Calculated properties

Formula & System & Theory & Remark & Shear domain-wall energy per unit length in the FK model [eV/nm] & Tensile-type domain boundary energy (Frenkel-Kontorova) [eV/nm] & Frenkel–Kontorova soliton width for a tensile wall [nm] \\
\hline
a bilayer of α-In2Se3 (fourfold side up) on α-In2Se3 (fourfold side down) sliding from AbBcA BaCcB to AbBcA CbAaC stacking & under a vertical pressure of 1 GPa, sites lettered from the bottom, anions in capitals & rev-vdW-DF2 & not checked against measurements; a layer's own planes slip at some shifts, so it may keep its form only by symmetry; sensitive to the choice of valence shells & 0.816 & 1.475 & 4.72 \\